We ran r2SCAN on amorphous indium magnesium oxide (In:Mg = 5:1 in atomic ratio) with interstitial hydrogen (q = +1, O–H group with O–Mg = 2.06 Å, O–In = 2.13, 2.19 Å, H···O = 1.77 Å to the next O) (remark: a learned potential made the glass; this method's wavenumbers just missed their lab check) and found that its harmonic O-H stretch wavenumber is 3185 cm-1, its O-H bond length is 0.991 Å and its Bader charge of H is 0.62 e.
We ran r2SCAN on amorphous indium hafnium oxide (In:Hf = 5:1 in atomic ratio) with interstitial hydrogen (q = +1, O–H group with O–In = 2.22, 2.40 Å, O–Hf = 2.43 Å, H···O = 1.82 Å to the next O) (remark: a learned potential made the glass; this method's wavenumbers just missed their lab check) and found that its harmonic O-H stretch wavenumber is 3364 cm-1, its O-H bond length is 0.985 Å and its Bader charge of H is 0.60 e.
We ran r2SCAN on interstitial H in amorphous In-Al oxide (In:Al = 2:1) (charge +1, as a hydroxyl whose O is bonded to In at 2.25 Å, In at 2.37 Å, In at 2.40 Å, with the next O 2.2 Å from H) (remark: a learned potential made the glass; this method's wavenumbers just missed their lab check) and found that its harmonic O-H stretch wavenumber is 3676 cm-1, its O-H bond length is 0.969 Å and its Bader charge of H is 0.56 e.
When H interstitial in amorphous SnO$_2$ (charge -1, as a hydroxyl whose O is bonded to Sn at 1.96 Å, with the next O 1.84 Å from H) is calculated with r2SCAN (remark: a learned potential made the glass; this method's wavenumbers just missed their lab check), the harmonic O-H stretch wavenumber is 3480 cm-1, the O-H bond length is 0.976 Å and the Bader charge of H is 0.60 e.
We ran r2SCAN on interstitial H in amorphous In-Sb oxide (In:Sb = 5:1) (charge -1, as a hydroxyl whose O is bonded to In at 2.06 Å, In at 2.15 Å, with the next O 1.7 Å from H) (remark: a learned potential made the glass; this method's wavenumbers just missed their lab check) and found that its harmonic O-H stretch wavenumber is 3180 cm-1, its O-H bond length is 0.990 Å and its Bader charge of H is 0.62 e.
We ran r2SCAN on amorphous indium titanium oxide (In:Ti = 5:1 in atomic ratio) with interstitial hydrogen (q = -1, O–H group with O–In = 2.13, 2.18 Å and H···O = 1.57 Å to the next O) (remark: a learned potential made the glass; this method's wavenumbers just missed their lab check) and found that its harmonic O-H stretch wavenumber is 3119 cm-1, its O-H bond length is 0.993 Å and its Bader charge of H is 0.62 e.
We ran r2SCAN on interstitial H in amorphous In-Sn oxide (In:Sn = 9:1) (charge -1, as a hydroxyl whose O is bonded to In at 2.16 Å, In at 2.24 Å, In at 2.36 Å, with the next O 1.96 Å from H) (remark: a learned potential made the glass; this method's wavenumbers just missed their lab check) and found that its harmonic O-H stretch wavenumber is 3458 cm-1, its O-H bond length is 0.979 Å and its Bader charge of H is 0.60 e.